| Crystal | Symmetry | Case | Functional | Adhesion work with the zinc (0001) surface predicted by a machine-learned interatomic potential on its own optimized geometry, without DFT optimization [J/m2] | Wetting ratio with the zinc (0001) surface predicted by a machine-learning force field on a geometry optimised by that force field and not by DFT |
|---|---|---|---|---|---|
| Ni4 P4 Ta5 | I4/m | partner: Zn(0001) | a learned potential, on a structure that it relaxed and DFT didn't | 3.05 | 2.54 |
| Mo1 Ni1 P1 | P-62m | partner: Zn(0001), face: (0 0 1) | a learned potential, on a structure that it relaxed and DFT didn't | 3.09 | 2.57 |